DFT results

r2SCAN gives Mn3Fe2Si3 in Pn-3m an enthalpy of formation of -0.20 eV/atom.
r²SCAN+rVV10 gives InSbSe in Pnma an enthalpy of formation of -0.46 eV/atom.
r2SCAN predicts that the Nb-Zn compound Nb6Zn7 in R-3m has an enthalpy of formation of -0.20 eV/atom.
r2SCAN gives Hf3TiN2 in C2/m an enthalpy of formation of -1.28 eV/atom.
r2SCAN predicts that ZrPtGa in P-62c has an enthalpy of formation of -1.08 eV/atom.
HSE06+D3 predicts that Ca2SeBr2 in P-3m1 has an enthalpy of formation of -2.29 eV/atom.
r²SCAN+rVV10 predicts that Ti3O3N2 in Cmcm has an enthalpy of formation of -2.67 eV/atom.
r2SCAN predicts that the Ce-Rh-Zn compound CeRh4Zn3 in R-3m has an enthalpy of formation of -0.57 eV/atom.
r2SCAN predicts that Hf2PtN in Cmcm has an enthalpy of formation of -1.45 eV/atom.
HSE06 predicts that BaInGeF in P4/nmm has an enthalpy of formation of -1.74 eV/atom.
r2SCAN predicts that Ta3Al2N (tantalum aluminum nitride) in P4_132 has an enthalpy of formation of -0.72 eV/atom.
r2SCAN predicts that Fe7Al3 in C2/m has an enthalpy of formation of -0.18 eV/atom.